Computed values

When As substituting for Te (next to 2 Bi and 4 Sb) in a sheet of BiSbTe3 (16.7% As) is calculated with DFT (PBE), the work function φ is 5.07 eV.

When a (0001) surface slab of VSi2 (with a thickness of about 8 Å) is calculated with revPBE, the work function φ is 3.98 eV.

We ran PBE+rVV10L on a (10-10)-oriented surface of AlMg (R-3m, No. 166) (t_film = 8.8 Å) and found that its work function φ is 3.82 eV.

We ran DFT (PBEsol) on the (11-20) surface of MoSiC2 (R3m) (6.2 Å film) and found that its work function φ is 4.49 eV.

We ran DFT (PBE) on a (010)-oriented surface of NbTaAsP (Imm2, No. 44) (t_film = 10.2 Å) and found that its work function φ is 4.69 eV.

We ran DFT (PBE) on a (11-20) surface slab of AlAg (thickness ~9 Å, In replacing the outermost Al atoms) and found that its work function φ is 3.92 eV.

When the (11-20) surface of RuCo3Ni2 (P3m1) (5.1 Å film) is calculated with DFT (PBEsol), the work function φ is 4.60 eV.

When a (100)-oriented surface of PdPtSi2 (Pmn21, No. 31) (t_film = 5.3 Å) is calculated with DFT (PBE), the work function φ is 4.66 eV.

We ran DFT (r2SCAN) on a (10-10)-oriented surface of rhombohedral Ni3C (t_film = 3.9 Å) and found that its work function φ is 4.87 eV.

In the lab, ZrN (Fm-3m) shows a work function of 3.9 eV. When a (10-10)-oriented surface of ZrN (P63/mmc, No. 194) (t_film = 8.3 Å) is calculated with WC, the work function φ is 2.62 eV.

We ran DFT (PBEsol) on a (110)-oriented surface of VTiGe4 (F222, No. 22) (t_film = 8.6 Å) and found that its work function φ is 4.08 eV.

We ran DFT (PBE) on a (100)-oriented surface of ordered RuGe0.5Si0.5 (P21, No. 4) (t_film = 9.5 Å) and found that its work function φ is 4.57 eV.

When a (001)-oriented surface of PdRuSi2 (P21, No. 4) (t_film = 9.4 Å) is calculated with DFT (PBEsol), the work function φ is 4.82 eV.

When a (0001)-oriented surface of ordered In0.25Al0.75 (P63/mmc, No. 194) (t_film = 12.8 Å) is calculated with DFT (PBE), the work function φ is 3.95 eV.

When a (101)-oriented surface of NiCoSi4 (P4/mmm, No. 123) (t_film = 9.3 Å) is calculated with DFT (PBE), the work function φ is 5.01 eV.

We ran DFT (PBEsol) on the (11-20) surface of RuRh (R-3m) (8.0 Å film) and found that its work function φ is 4.47 eV.

When the (100) surface of Pd2GeSi (P21) (14.8 Å film) is calculated with DFT (PBEsol), the work function φ is 4.64 eV.

We ran DFT (PBE) on a (010) film of PdSn (about 8 Å thick) and found that its work function φ is 4.32 eV.

We ran optB88-vdW on a 2D sheet of WAsBr (P63mc, No. 186) (3 ML) (remark: doubtful) and found that its work function φ is 5.80 eV.

When a (001)-oriented surface of MoW2Si6 (C222, No. 21) (t_film = 19.9 Å) is calculated with r2SCAN+rVV10, the work function φ is 4.24 eV.

When a (010)-oriented surface of PbSiGe2 (Pmn21, No. 31) (t_film = 8.5 Å) is calculated with DFT (PBE), the work function φ is 3.95 eV.

We ran DFT (PBE) on a (100)-oriented surface of ordered NbAs1.5P0.5 (C2/m, No. 12) (t_film = 13.8 Å) and found that its work function φ is 4.91 eV.

We ran revPBE on a 2D sheet of Sn2Zr2S4TeSe3 (remark: doubtful) and found that its work function φ is 5.60 eV.

We ran DFT (PBE) on a (100)-oriented surface of Bi2O2Se (I4/mmm, No. 139) (t_film = 5.8 Å) and found that its work function φ is 4.41 eV.